Simulation summary

rutile titanium dioxide, F_O, charge 0, spin 1/2, about Cs symmetry, nucleus: Ti with 6 O at 1.92 to 2.00 Å, 3.5 Å from the atom with the most spin; PBEsol on HSE06 geometries (remark: not checked against measurements); nuclear quadrupole coupling constant CQ of ⁴⁷Ti: -11.0 MHz
self-trapped holes (a peroxide at charge +2) in amorphous In-Ga-Zn oxide (In:Ga:Zn = 1:2:1), on atoms within a few Å of an O site at the top of the valence band, originally bonded to Ga at 1.78 Å, Zn at 1.96 Å, In at 2.02 Å, Fermi level at the conduction band minimum, against the perfect film; r²SCAN (remark: a learned potential made the glass; not checked against measurements, and a related check on crystals missed; a single hole may be bound too weakly; one site in one model); defect formation energy, q = +1: 1.57 eV